When the C interstitial (C_i) in ordered NiGe0.25Si0.75 [P21/m, #11] is calculated with r2SCAN, the binding energy of a single interstitial C atom is -2.92 eV, the relaxation volume of one C interstitial is 9.3 Å³ and the net cell magnetic moment change ΔM for one added C atom is 0.00 μB.

We ran r2SCAN on interstitial C in Ta3Si [P42/n] and found that its binding energy of a single interstitial C atom is -0.11 eV, its relaxation volume of one C interstitial is 5.6 Å³ and its net cell magnetic moment change ΔM for one added C atom is 0.00 μB.

We ran r2SCAN on the C interstitial (C_i) in TaPd8 [I4/mmm, #139] and found that its binding energy of a single interstitial C atom is -1.26 eV, its relaxation volume of one C interstitial is 9.3 Å³ and its net cell magnetic moment change ΔM for one added C atom is 0.00 μB.

We ran r2SCAN on the C interstitial (C_i) in monoclinic cobalt monogermanide and found that its binding energy of a single interstitial C atom is -2.15 eV, its relaxation volume of one C interstitial is 10.8 Å³ and its net cell magnetic moment change ΔM for one added C atom is 0.00 μB.

We ran r2SCAN on the C self-interstitial (C_i) in Y4C7 [P21/c, #14] and found that its binding energy of a single interstitial C atom is -0.40 eV, its relaxation volume of one C interstitial is 7.9 Å³ and its net cell magnetic moment change ΔM for one added C atom is 0.00 μB.

When the C interstitial (C_i) in YRuO3 [Pnma, #62] is calculated with r2SCAN, the binding energy of a single interstitial C atom is -3.03 eV, the relaxation volume of one C interstitial is 9.8 Å³ and the net cell magnetic moment change ΔM for one added C atom is 0.00 μB.

We ran r2SCAN on interstitial C in In3AlN4 [Cm] (remark: may include the filling of a band) and found that its binding energy of a single interstitial C atom is -3.40 eV.

We ran r2SCAN on the C interstitial (C_i) in FeCo7 [Fm-3m, #225] and found that its binding energy of a single interstitial C atom is -1.39 eV, its relaxation volume of one C interstitial is 4.0 Å³ and its net cell magnetic moment change ΔM for one added C atom is -1.69 μB.

We ran r2SCAN on the C interstitial (C_i) in MgSi [P21/m, #11] and found that its binding energy of a single interstitial C atom is -1.34 eV, its relaxation volume of one C interstitial is 0.2 Å³ and its net cell magnetic moment change ΔM for one added C atom is 0.00 μB.

We ran PBEsol on the C interstitial (C_i) in Zr2AlN MAX phase and found that its binding energy of a single interstitial C atom is -0.79 eV, its relaxation volume of one C interstitial is 4.4 Å³ and its net cell magnetic moment change ΔM for one added C atom is 0.00 μB.

When interstitial C in Sc3In2Te6 [C2/m] is calculated with r²SCAN+rVV10, the binding energy of a single interstitial C atom is -2.80 eV, the relaxation volume of one C interstitial is -5.9 Å³ and the net cell magnetic moment change ΔM for one added C atom is 0.00 μB.

We ran r2SCAN on the C interstitial (C_i) in Fe3Al2Si3 [P-1, #2] and found that its binding energy of a single interstitial C atom is -3.06 eV, its relaxation volume of one C interstitial is 13.1 Å³ and its net cell magnetic moment change ΔM for one added C atom is 2 μB.

We ran r2SCAN on the C interstitial (C_i) in Fe2CoSn3 [Cmmm, #65] and found that its binding energy of a single interstitial C atom is -3.00 eV, its relaxation volume of one C interstitial is 12.1 Å³ and its net cell magnetic moment change ΔM for one added C atom is -3.52 μB.

When interstitial C in Hf3Zn3N [Fd-3m] is calculated with r2SCAN, the binding energy of a single interstitial C atom is 1.73 eV, the relaxation volume of one C interstitial is 5.3 Å³ and the net cell magnetic moment change ΔM for one added C atom is 2.44 μB.

When the C interstitial (C_i) in NiAs-type nickel(II) sulfide is calculated with r2SCAN, the binding energy of a single interstitial C atom is -4.31 eV, the relaxation volume of one C interstitial is 12.3 Å³ and the net cell magnetic moment change ΔM for one added C atom is 0.00 μB.

When the C interstitial (C_i) in Hg2BeTe3 [Cmc21, #36] is calculated with r²SCAN+rVV10 (remark: with the framework broken), the binding energy of a single interstitial C atom is -4.26 eV.

We ran r2SCAN on the C interstitial (C_i) in Mn4Ni15Ga [P4/mmm, #123] and found that its binding energy of a single interstitial C atom is -0.34 eV, its relaxation volume of one C interstitial is 7.7 Å³ and its net cell magnetic moment change ΔM for one added C atom is -1.08 μB.

When the C interstitial (C_i) in ordered FeGe0.5Si0.5 [P4/mmm, #123] is calculated with r2SCAN, the binding energy of a single interstitial C atom is -2.16 eV, the relaxation volume of one C interstitial is 12.9 Å³ and the net cell magnetic moment change ΔM for one added C atom is 3.81 μB.

When the C interstitial (C_i) in skutterudite cobalt triphosphide is calculated with r2SCAN (remark: with the framework broken), the binding energy of a single interstitial C atom is -3.18 eV.

We ran r2SCAN on the C interstitial (C_i) in HfZr5N3 [Cmmm, #65] and found that its binding energy of a single interstitial C atom is 1.14 eV, its relaxation volume of one C interstitial is 0.8 Å³ and its net cell magnetic moment change ΔM for one added C atom is 0.00 μB.

We ran r²SCAN+U on the C interstitial (C_i) in Ba2FeUO6 [Fm-3m, #225] and found that its binding energy of a single interstitial C atom is -3.76 eV, its relaxation volume of one C interstitial is 36.5 Å³ and its net cell magnetic moment change ΔM for one added C atom is -4 μB.

We ran r2SCAN on the C interstitial (C_i) in SrLaGa4 [P6/mmm, #191] and found that its binding energy of a single interstitial C atom is -1.95 eV, its relaxation volume of one C interstitial is 3.8 Å³ and its net cell magnetic moment change ΔM for one added C atom is 0.00 μB.

When the C interstitial (C_i) in Fe3AlSi2 [P4/mmm, #123] is calculated with r2SCAN, the binding energy of a single interstitial C atom is -2.01 eV, the relaxation volume of one C interstitial is 10.1 Å³ and the net cell magnetic moment change ΔM for one added C atom is 0.00 μB.

We ran r2SCAN on interstitial C in Pd3Ag2 [R-3m] and found that its binding energy of a single interstitial C atom is -0.32 eV, its relaxation volume of one C interstitial is 8.7 Å³ and its net cell magnetic moment change ΔM for one added C atom is -3.17 μB.